DFT results

hydrogenated amorphous silicon carbonitride (SiCN:H) with 21% H (modelled as Si46N32C26H28), one NH3 molecule, at one cell's bottleneck, in a ring of 11 Si, 5 C and 6 N atoms, centred 1.79 Å from the nearest atom of the undisturbed glass, closest contact H to N 1.85 Å by PBE0-D3(BJ) on r2SCAN+rVV10 geometries (remark: not checked against measurements; the glass is a bond-switching model; for the intact gas, which may also react with the glass; counted from a lower form of the glass) => barrier to diffusion (highest point of the easiest path through the glass, relative to the lowest site) 2.22 eV
aqueous species TiF₅(OH)²⁻, octahedral, singlet by B3LYP-D4/C-PCM with no outer waters => highest harmonic wavenumber 3809 cm-1
OH-terminated amorphous Al₂O₃ (7.2 OH nm⁻²), MoO2Cl2 adsorbed on a full inhibitor layer of methanesulfonic acid (bound by MeSO3H + OH* → CH3SO3* + H2O; 3.6 per nm²), 1.11 nm² cell by r2SCAN+rVV10 (remark: not checked against measurements; one patch of a glass that a learned potential made; the slab has a lower form) => molecular adsorption energy (negative if bound) -0.93 eV
Cl-covered Si(110), reaction H2(g) + Cl* → H* + HCl(g) (exchange with a surface group; the two bonds swap partners) at a surface Si atom, 1.25 nm² cell by r2SCAN+rVV10 (remark: not checked against measurements; includes the strain of a crowded layer) => adsorption energy before reaction (negative if bound) -0.03 eV, reaction energy (from the separated reactants to the separated products) 0.34 eV, reaction energy (from the separated reactants to the adsorbed products, before desorption) 0.12 eV, desorption energy of the gaseous product 0.22 eV
TiAl3 (I4/mmm), La on Ti's site by PBEsol on r2SCAN geometries (remark: not checked against measurements) => solution energy (against bulk La and bulk Ti) 2.47 eV
β-Si3N4 (P63/m), interstitial Rh, net spin 2 μB at charge +1 and 1 μB at charge 0 by HISS => mass-weighted displacement ΔQ between the charge states (+1/0) 1.28 amu^½ Å, largest displacement of an atom between the charge states (+1/0) 0.19 Å
amorphous InGaZnO₄ generated with a cooling rate of 270 K/ps, O atom (bonded to 1 In, 1 Ga and 1 Zn; 2.61 Å from the defect) at interstitial H (charge -1; as H on metal; nearest metals Ga at 1.7 Å, Zn at 1.8 Å, Zn at 2.6 Å, In at 3.0 Å and Ga at 3.1 Å) by HSE06 on r2SCAN geometries (remark: such values missed their lab check; a learned potential made the glass; usually not the lowest form at this charge) => quadrupole coupling C_Q of ¹⁷O 5.41 MHz
hydroxylated hexagonal La₂O₃(0001) surface at a coverage of 10.0 OH nm⁻², O atom (in CH3O3S; bonded to S; accepting an H bond from O) of the adsorbed product of the step OH* + MeSO3H → O3SMe* + H2O, coverage 0.83 per nm² by r2SCAN ΔSCF on r2SCAN+rVV10 geometries (remark: its lab check passed, but had no case like this; one of several forms of this termination; the surface is metastable, as it has a lower form; the substrate's O line converged slowly; the product may have lower forms) => initial-state part of the O 1s shift (relative to the substrate's own line) 2.29 eV
low quartz (SiO₂), Au at the Si position, net spin 0 μB at charge -1 and 1 μB at charge -2 by r²SCAN (remark: a lower electronic state was found; such values missed their lab check) => relaxation energy (charge -1, from the geometry of charge -2) 1.71 eV, relaxation energy (charge -2, from the geometry of charge -1) 2.16 eV
wurtzite Ga0.75Sc0.25N with Gd on 16.7% of the cation sites, stress-free, one quasi-random Ga28Sc12Gd8N48 cell by r2SCAN+rVV10 (remark: not checked against measurements) => static permittivity perpendicular to c (at fixed strain) 11.68, static permittivity along c (at fixed strain) 15.42
initially unpassivated GaAs(110) with chlorine adsorbed to an areal density of 13.3 atoms/nm², removal of one surface atom as GaCl3(g), 1.35 nm² cell by RPBE//r2SCAN+rVV10 (remark: not checked against measurements; a rebuilt layer, which a real surface needn't reach; an upper bound) => removal energy (at the easiest site found, with any ligands taken from the surface) -0.13 eV
non-crystalline Ga-Zn oxide of metal composition Ga:Zn = 1:5, Ga atom (bonded to 4 O; 2.31 Å from the defect) at an O vacancy holding two H (charge +2; as one H on metal and a hydroxyl; the missing O was bonded to 2 Ga and 1 Zn; nearest metals Ga at 1.4 Å, Zn at 1.9 Å, Ga at 2.3 Å, Zn at 3.6 Å and Zn at 3.6 Å) by LAK on r2SCAN geometries (remark: such values missed their lab check; a learned potential made the glass; includes a lasting rearrangement of the glass) => quadrupole coupling C_Q of ⁷¹Ga 25.6 MHz